Crystal	Space group	System	Theory	Remark	Result
TaW2SnS8	-	substitutional selenium on the sulfur site (next to 3 W) in a sheet, site fraction 1/32	WC	doubtful: it includes the strain energy of another functional's geometry	energy of substitution 0.63 eV
CaTa2O6	C2/m	neutral tantalum antisite on the calcium site, supercell size: 36 atoms, reference: pure elements	MACE-MPA-0 (machine-learned potential)	-	defect formation energy 4.26 eV
CrFe2Al	P4/mmm	-	r2SCAN+SOC	-	density of states N(E) averaged over approximately EF ± 0.2 eV 0.535 states/eV per atom; maximum local spin moment 1.422 Bohr magnetons; maximum magnitude of the site-projected orbital moment 0.009 Bohr magnetons
YPdAs2	C2/m	neutral vacancy on the arsenic sublattice (4-fold site), supercell size: 32 atoms, reference: pure elements	PBEsol	doubtful: it relaxed to a cell whose proportions differ from the given one's by over 8%	defect formation energy 1.70 eV